Computed values

rev-vdW-DF2//r2SCAN+rVV10 gives the etch step (*O)3Si(NH2) + H2O(g) → (*O)3Si(OH) + NH3(g) (H2O replacing NH2) on α-cristobalite SiO₂(101) with 4.9 NH₂ per nm² (computational cell spanning 1.63 nm² in the surface plane) (remark: not checked against measurements; the surface is metastable, as it has a lower form) an E_ads of the reactant (negative if bound) of -0.51 eV, a reaction energy from separated reactants to separated products of -0.29 eV, a rxn energy (sep. reactants → sep. products, best site found) of -0.54 eV and an E(adsorbed products) − E(separated reactants) of -0.55 eV.